Computed values

bare Mo(110), surface Mo atom (bonded to 10 Mo, and to C and Co of the adsorbate; level with the adsorbate-free surface's top heavy atom) beside the adsorbed product of the step CoCp(CO)2 → Co(C5H5)(CO)* + CO*, coverage 0.89 per nm² / PBEsol ΔSCF on r²SCAN+rVV10 geometries (remark: its lab check passed, but had no case like this; the product may have lower forms) / BE(Mo 3d5/2) relative to the Fermi edge with single-line experimental calibration 227.83 eV / Mo 3d5/2 core-level shift with respect to the substrate line -0.07 eV